{"formula": "Pbca ZrO2 with 3.12% Ca cation-site substitution, 1.56% compensating O-site vacancies and 1.56% uncompensated O-site vacancies", "case": "fully relaxed Zr31CaO62 supercell, one special quasi-random structure", "xc": "r2SCAN+rVV10", "remark": "not checked against measurements", "ΔE relative to the polar Pca2_1 phase [meV per formula unit]": -11.4}
{"formula": "Ru(0001) (clean surface)", "case": "bis(ethylcyclopentadienyl)ruthenium adsorbed on a full inhibitor layer of bis(dimethylamino)dimethylsilane (bound by SiMe2(NMe2)2 → SiC6H17N2* + ½ H2; 1.9 per nm²), less one molecule per cell,, 1.57 nm² periodic slab, gas held at 10 Pa", "xc": "transition-state theory on r2SCAN+rVV10", "remark": "not checked against measurements; with estimated vibrations", "log10 of the equilibrium site occupancy (fraction of sites) by the intact molecule at 250 °C, neglecting reactions": -3.8}
{"formula": "amorphous In-Ga-Zn oxide (In:Ga:Zn = 2:3:1)", "case": "H on metal at interstitial H (charge -1)", "xc": "HSE06 on r2SCAN geometries", "remark": "such values missed their lab check, which had only other elements; a learned potential made the glass; some sites include a lasting rearrangement of the glass; most sites probably have a lower form", "average absolute value of C_Q(²H) across 8 sites [MHz]": 0.070, "smallest ²H NMR quadrupolar coupling magnitude C_Q in a set of 8 sites [MHz]": 0.033, "highest absolute value of C_Q(²H) across 8 sites [MHz]": 0.097, "SD (1σ) of abs(C_Q) for ²H over 8 sites [MHz]": 0.021}
{"formula": "Si–Cl bond cleavage by F⁻ in SiH(SiH3)2–Cl (a cluster model of halogen-etched silicon) in aqueous solution", "case": "explicit solvation by 3 further H2O, 1 mol dm⁻³ etchant, by an associative mechanism", "xc": "PBE0-D3(BJ)/SMD//B3LYP-D4", "remark": "this method missed its lab check; no saddle was found, so a constrained structure stands in for it; in ωB97M-V/SMD it lies below a neighboring minimum, so is no barrier from that side", "free energy of the Si–F bond-forming transition state TS1 relative to the isolated reactants at 25 °C [kJ/mol]": 32.6}
{"formula": "LaScO3 in its perovskite form", "case": "fully relaxed, space group Pnma", "xc": "HSE06 on r2SCAN+rVV10 geometries", "remark": "not checked against measurements", "computed VBM–CBM gap [eV]": 5.87}
{"formula": "gas-phase dissociative electron attachment e⁻ + CoCl2(SMe2) → CoCl(SMe2)⁻ (as loosely held pieces) + Cl", "xc": "B2GP-PLYP-D3(BJ)//ωB97X-D3(BJ)", "remark": "not checked against measurements; a ground state's spin is unsure", "thermodynamic threshold energy at 0 K [eV]": 2.60}
{"formula": "amorphous SiO2 with 4.1 OH per nm²", "case": "bis(cyclopentadienyl)ruthenium adsorbed on a full inhibitor layer of acetic acid (bound by AcOH + OH* → C2H3O2* + H2O; 3.4 per nm²), less one molecule per cell,, 1.45 nm² cell, gas at 10 Pa", "xc": "transition-state theory on r2SCAN+rVV10", "remark": "not checked against measurements; one patch of a glass that a learned potential made; the slab has a lower form; with estimated vibrations", "log10 of the equilibrium site occupancy (fraction of sites) by the intact molecule at 250 °C, neglecting reactions": -7.4}
{"formula": "polar Pca2₁ Hf0.5Zr0.5O2 with cation-site fractions of 3.12% La and 3.12% Ta", "case": "fully relaxed Hf15Zr15LaTaO64 supercell, one special quasi-random structure", "xc": "HSE06", "remark": "not checked against measurements", "VRH bulk modulus [GPa]": 204, "GH [GPa]": 108}
{"formula": "diamond cubic silicon", "sg": "Fd-3m, cubic", "case": "In–vacancy pair, total spin moment of 2 μB in the -1 charge state and 1 μB in the -2 charge state", "xc": "DD-r2SCAN + one-dimensional multiphonon theory with HSE06 coupling", "remark": "it has rearranged away from the named sites; the spin is unsure; such values missed their lab check badly, and real capture can be far faster", "direct MPE electron capture cross section at 300 K (initial charge -1) [cm²]": 2.1e-17}
{"formula": "cubic gallium(III) phosphide", "case": "F substitutional on P, neutral, off-site F, vacancy–interstitial-like, defect concentration 1×10²⁰ cm⁻³", "xc": "HSE06 (partly with r2SCAN force constants) + T-matrix and Boltzmann transport", "remark": "the same calculation in r2SCAN missed its lab check", "average phonon-defect scattering rate at 0.5 THz due to the mass difference only [ns⁻¹]": 0.00026, "average phonon-defect scattering rate at 1 THz due to the mass difference only [ns⁻¹]": 0.0043, "average phonon-defect scattering rate at 1.5 THz due to the mass difference only [ns⁻¹]": 0.024, "average phonon-defect scattering rate at 2 THz due to the mass difference only [ns⁻¹]": 0.095, "average phonon-defect scattering rate at 3 THz due to the mass difference only [ns⁻¹]": 0.93}
{"formula": "amorphous Si2N2O", "case": "one H2O molecule, at one cell's lowest site, centred 2.37 Å from the nearest atom of the undisturbed glass, closest contact H to O 1.72 Å, at rest", "xc": "r2SCAN+rVV10", "remark": "a learned potential made the glass; for the intact gas, which may also react with the glass", "atoms-in-molecules (AIM) net molecular charge [e]": -0.02, "length of the molecule's longest bond [Å]": 0.991, "greatest distance moved by any atom of the glass [Å]": 0.15, "deformation energy of the glass [eV]": 0.48}
{"formula": "zinc-blende indium(III) arsenide", "case": "C substitutional on As, q = -1, n_def = 1 × 10²⁰ cm⁻³, no scattering by free carriers", "xc": "PBEsol (partly with r2SCAN force constants) + T-matrix and Boltzmann transport", "remark": "the same calculation in r2SCAN missed its lab check on dopants that give free carriers; the defect's scattering is probably a little low; the host's gap nearly or wholly closes in this functional", "average inverse relaxation time for phonon-defect scattering at 0.5 THz [ns⁻¹]": 0.052, "average inverse relaxation time for phonon-defect scattering at 1 THz [ns⁻¹]": 2.2, "average inverse relaxation time for phonon-defect scattering at 1.5 THz [ns⁻¹]": 43, "average inverse relaxation time for phonon-defect scattering at 2 THz [ns⁻¹]": 69}
{"formula": "Al3Sc", "sg": "Pm-3m", "case": "Cr on Sc's site, rich limits set by the pure elements or spontaneous vacancies, ignoring other compounds", "xc": "RPBE on r2SCAN geometries", "remark": "not checked against measurements", "defect formation energy of dissolved Cr, Al-rich chemical potentials, bulk Cr reference [eV]": 0.19, "defect formation energy of dissolved Cr, Sc-rich chemical potentials, bulk Cr reference [eV]": 1.94}
{"formula": "MoO2I2* + B* → MoO2I* + BI* on Mo(110)", "xc": "harmonic transition-state theory on optB88-vdW//rev-vdW-DF2", "remark": "the same calculation in rev-vdW-DF2 missed its lab check on barriers", "log10 of the forward rate coefficient in s⁻¹ per surface site at 200 °C, for unit coverages of the reactants": 1.9, "log10 of the forward rate coefficient in s⁻¹ per surface site at 300 °C, for unit coverages of the reactants": 3.8, "log10 of the forward rate coefficient in s⁻¹ per surface site at 400 °C, for unit coverages of the reactants": 5.2}
{"formula": "AlN(10-10) fully covered with Al-NH2 and N-H groups (one NH2 per top Al, one H per top N)", "case": "surface N atom (bonded to 2 H and Al, and to Al of the adsorbate; donating 2 H bonds to N; level with the adsorbate-free surface's top heavy atom) beside the adsorbed product of the step N-AlMeCl* + NH3 → N-AlCl(NH2)* + CH4 (earlier: AlMe2Cl monomer binds at N-H and loses Me as CH4), adsorption density 1.08 nm⁻²", "xc": "r2SCAN on r2SCAN+rVV10 geometries", "remark": "the product may have lower forms", "ground-state Bader charge of N [e]": -1.76, "net Bader charge of the core-ionized nitrogen atom, core-hole charge included [e]": -1.53}
{"formula": "gadolinium-doped ZrO2 in the polar Pca2_1 phase, Gd on 6.25% of cation sites with compensating V_O on 1.56% of O sites", "case": "(001) film, +2% biaxial strain, one Zr30Gd2O63 SQS", "xc": "PBEsol", "remark": "not checked against measurements", "εr^S (static, mean)": 29.7, "through-thickness static dielectric constant at fixed strain": 32.0, "mean high-frequency relative permittivity": 5.42, "low-frequency dielectric constant along [100], the long axis, at constant strain": 23.9, "clamped static relative permittivity along b": 33.1, "ε33^S (static, polar axis c)": 32.0}
{"formula": "anatase-structured TiO2", "case": "(112) film coherently strained by -2% in plane, C2/c, crystal frame of undistorted anatase with a ≤ b", "xc": "PBEsol on r2SCAN+rVV10 geometries", "remark": "this method missed its lab check", "optical dielectric constant ε_opt (E ∥ a)": 6.89, "ε∞ along b": 6.89, "ε∞ along c": 6.27}
{"formula": "CCHCHCHCCHCH2CO* → CCHCHCHCCCH2CO* + H* on Rh(211)", "xc": "rev-vdW-DF2", "remark": "this method missed its lab check", "transition-state energy relative to the adsorbed reactant [eV]": 0.56}
{"formula": "the gas-phase reaction NbCl4(NEtMe) → NbCl4 + NEtMe", "xc": "PBE0-D3(BJ)", "remark": "not checked against measurements", "bond dissociation enthalpy at 298 K [kJ/mol]": 235.3, "entropy of reaction at 298 K and 1 bar [J/(mol K)]": 192}
{"formula": "P63mc ZnO containing 2.6×10²¹ cm⁻³ of La_Zn substitutional defects (6.25% of Zn sites)", "case": "periodically doped with neutral impurities, r2SCAN cell parameters from before doping, excluding SOC", "xc": "TASK on r2SCAN geometries", "remark": "the same calculation in HSE06 missed its lab check", "optical (conductivity) effective mass of electrons [mₑ]": 0.563, "intraband plasma frequency [eV]": 2.55}
{"formula": "clean (100) facet of TiN", "case": "ordered monolayer of the carboxylic acid C13H26O2 (R-COOH → RCOO* + ½ H2, R = dodecyl), 3.2 molecules/nm², 2 per cell", "xc": "rev-vdW-DF2", "remark": "this kind of calculation missed its lab check; such changes were mostly too negative", "work function shift ΔΦ on coating [eV]": 0.20}
{"formula": "the gas-phase dissociative ionization e⁻ + InMe2(acac) → InMe2 + acac⁺ (rearranged) + 2 e⁻", "case": "acac: acetylacetonato", "xc": "PBE0-D3(BJ)//ωB97X-D3(BJ)", "remark": "not checked against measurements", "thermodynamic threshold energy at 0 K [eV]": 12.35}
{"formula": "gas-phase ligand-exchange reaction AlF3 + Zn(C2H5)2 → Al(C2H5)F2 + Zn(C2H5)F", "xc": "ωB97M-V//ωB97X-D3(BJ)", "Eckart tunneling coefficient of the highest-lying transition state at 100 °C": 1, "Eckart tunneling coefficient of the highest-lying transition state at 200 °C": 1, "Eckart tunneling coefficient of the highest-lying transition state at 300 °C": 1, "Eckart tunneling coefficient of the highest-lying transition state at 400 °C": 1}
{"formula": "hydrogenated amorphous silicon nitride (a-SiN:H, 20 at.% H, Si44N62H26 supercell)", "case": "one Xe atom", "xc": "PBE0-D3(BJ) on r2SCAN+rVV10 geometries", "remark": "not checked against measurements; the glass is a bond-switching model; in some cells counted from a lower form of the glass", "solution energy at the most stable site (relative to the free gas, negative if bound, median of 5 cells) [eV]": 0.57}
{"formula": "elementary step Ta(NH2)I2* → Ta(NH)I2* + H* on the N-terminated (10-11) surface of ε-phase TaN", "xc": "harmonic transition-state theory on RPBE//rev-vdW-DF2", "log10 of the forward rate constant in s⁻¹ at 200 °C": 3.6, "log10 of the forward rate constant in s⁻¹ at 300 °C": 5.2, "log10 of the forward rate constant in s⁻¹ at 400 °C": 6.3, "log10 of the reverse rate coefficient in s⁻¹ per surface site at 300 °C, for unit coverages of the reacting species": -7.3}
{"formula": "a-InGaZnO4 obtained at a quenching rate of 3 K ps⁻¹", "case": "O atom (neighbours Ga at 1.81 Å (which has 4 O), Zn at 1.98 Å (4 O), In at 2.10 Å (5 O); 3.25 Å from the defect) at an O vacancy (charge +1; the missing O was bonded to 2 In and 1 Ga; nearest metals Ga at 1.7 Å, In at 1.9 Å, In at 2.4 Å, Zn at 3.2 Å and Zn at 3.3 Å)", "xc": "r²SCAN", "remark": "a learned potential made the glass; this form is never the stable one in HSE06", "spin-up minus spin-down s-electron count in the atomic PAW sphere [electrons]": 0.005, "α minus β p-electron population in the atom's PAW sphere [electrons]": 0.060}
{"formula": "D019 MoRh3", "sg": "P63/mmc", "xc": "r²SCAN", "remark": "not checked against measurements", "square of the intraband plasma energy along the a axis [eV²]": 23.5, "squared Drude plasma frequency (ħω_p)² along c [eV²]": 25.1}
{"formula": "Si–H cleavage of SiHF2-H by F⁻ (in water)", "case": "explicit solvation by 3 further H2O, 1 mol dm⁻³ etchant, by an associative mechanism", "xc": "PBE0-D3(BJ)/SMD//B3LYP-D4", "remark": "this method missed its lab check", "Gibbs free energy of association of the separated reactants into the reactant complex at 25 °C [kJ/mol]": 28.4, "Gibbs free energy of the intermediate (adduct) relative to the separated reactants at 25 °C [kJ/mol]": -13.9, "Gibbs energy of the second transition state relative to the separated reactants (Si-O forms, Si-H breaks and 3 H transfers, 25 °C) [kJ/mol]": 70.5, "Gibbs free energy change from the separated reactants to the product complex at 25 °C [kJ/mol]": -99.0}
{"formula": "amorphous In-Ga-Zn-O (In:Ga:Zn = 4:2:3)", "case": "Ga atom (bonded to 4 O; 2.79 Å from the defect) at interstitial H (charge -1; as H on metal; nearest metals In at 1.8 Å, In at 2.0 Å, Ga at 2.8 Å, Zn at 3.3 Å and Zn at 3.4 Å)", "xc": "r²SCAN", "remark": "such values missed their lab check; a learned potential made the glass; usually not the lowest form at this charge; includes a lasting rearrangement of the glass", "⁷¹Ga quadrupolar coupling constant C_Q [MHz]": -15.8, "electric field gradient asymmetry parameter": 0.36}
{"formula": "polar Pca2₁ Hf0.5Zr0.5O2 with cation-site fractions of 3.12% Al and 3.12% Ta", "case": "no applied stress, Hf15Zr15AlTaO64 quasirandom supercell (one configuration), homogeneous reversal via polar-spacer layer interchange", "xc": "PBEsol", "remark": "not checked against measurements; another path to the same state is lower", "ferroelectric switching barrier [meV per formula unit]": 72.4}
{"formula": "wurtzite AlN with Ca on 16.7% of the cation sites and Zr on 16.7% of the cation sites", "case": "(0001) film at +3% biaxial strain, one quasi-random Al32Ca8Zr8N48 cell, single domain", "xc": "r²SCAN", "remark": "not checked against measurements", "stiffness tensor element c11 [GPa]": 239, "stiffness tensor element c12 [GPa]": 107, "stiffness tensor element c13 [GPa]": 103, "stiffness tensor element c33 [GPa]": 173, "stiffness tensor element c44 [GPa]": 96}
{"formula": "the gas-phase reaction C6H5NH2 + SiH(OSiH3)3 → H2 + Si(OSiH3)3(NHC6H5)", "case": "second reactant: a molecular model of a hydride; surface modeled: silica", "xc": "ωB97M-V//ωB97X-D3(BJ)", "remark": "not checked against measurements", "enthalpy barrier at 298 K with respect to the free reactants on the singlet potential energy surface [kJ/mol]": 138.4}